{"formula": "Cu5Co3PtNi", "sg": "P4mm", "xc": "EAM (force field)", "elastic tensor component C44 [GPa]": 90.10, "Hill-averaged Poisson ratio": 0.327, "polycrystalline longitudinal sound velocity [km/s]": 4.666, "polycrystalline transverse sound velocity [km/s]": 2.366, "Debye temperature from elastic constants [K]": 348.0}
{"formula": "Hf3V2C3N2", "sg": "I4/mmm", "xc": "SevenNet-0 (machine-learned potential)", "elastic tensor component C44 [GPa]": 79.16, "Hill-averaged Poisson ratio": 0.323, "polycrystalline longitudinal sound velocity [km/s]": 6.022, "polycrystalline transverse sound velocity [km/s]": 3.079, "Debye temperature from elastic constants [K]": 459.5}